Calculated properties

According to DFT (r2SCAN), a (010)-oriented surface of calcium vanadium oxide (CaV2O6) (C2/m) (CaV2O6 termination above CaV2O6, from the bulk band edges) has an ionization potential of 7.60 eV.
At the hybrid DFT (HSE06) level, a (1-12)-oriented surface of C10H9AgF3N3O3S (P-1) (2 F termination above H (out of 4 H), H, C (out of CONH), C (out of C4ON), CF, ON (out of CONS), a half layer of C4H6, CS (out of CONS), C, C3ON (out of C4ON), ONH (out of CONH), Ag, 3 H (out of 4 H) and 2 F, from the bulk band edges) shows an ionization potential of 7.24 eV.
According to DFT (r2SCAN), the (111) surface of SrCa3F8 (Pm-3m) (ending in 4 F over SrCa3, from the bulk band edges) has an ionization potential of 8.46 eV.
According to DFT (r2SCAN), a (100)-oriented surface of Cu2Te2O5Cl2 (P-4) (a half layer of O termination above Cl, from the bulk band edges) has an ionization potential of 7.26 eV.
According to hybrid DFT (HSE06), the (101) surface of In2GeSe (I-42d) (ending in half a plane of In over Se, from the bulk band edges) has an ionization potential of 5.26 eV.
At the DFT (r2SCAN) level, a (101)-oriented surface of LaYAs2O8 (I-4) (La termination above O, from the bulk band edges) shows an ionization potential of 5.42 eV.
According to DFT (r2SCAN), a (01-12)-oriented surface of β-SrCN2 (R-3m) (N termination above SrC, from the bulk band edges) has an ionization potential of 4.65 eV.
According to hybrid DFT (HSE06), the (110) surface of BaTe3 (P-421m) (ending in half a plane of Ba over Te, from the bulk band edges) has an ionization potential of 3.62 eV.
According to DFT (r2SCAN), the (100) surface of spinel MnCr2S4 (Fd-3m) (ending in half a plane of Mn over 2 S, from the bulk band edges) has an ionization potential of 6.39 eV.
According to hybrid DFT (HSE06), a (100)-oriented surface of Cu2BiYO2S2 (P4mm) (YCuOS termination above BiCuOS, from the bulk band edges) has an ionization potential of 5.16 eV.
According to hybrid DFT (HSE06), the (0001) surface of CaMg2Bi2 (P-3m1) (ending in Mg over Bi, from the bulk band edges) has an ionization potential of 3.71 eV.
At the DFT (r2SCAN) level, the (110) surface of Mg3ZnO4 (P-43m) (ending in Mg2O2 over MgZnO2, from the bulk band edges) shows an ionization potential of 5.88 eV.